Crystal; Space group; Case; Method; Result
CsCl-type CoSi; Pm3̄m, no. 221; -; r2SCAN+rVV10; "maximum local moment m_max 0.96 μ_B; magnetization 0.51 T; abs(P(E_F)) 45 %; min(E_non-FM) − E_FM 60.3 meV per magnetic atom"
ZnAl2TiS6; Cm; no spin; r2SCAN+rVV10; "mass per unit volume 3.24 g/cm3; cohesive energy (E_coh) 4.54 eV per atom"
NiSnTe₃; P3, no. 143; -; r2SCAN+rVV10; formation energy per atom -0.23 eV per atom
VWNi₂; I4̄m2, no. 119; -; r2SCAN meta-GGA; net spin moment 0.70 μB per atom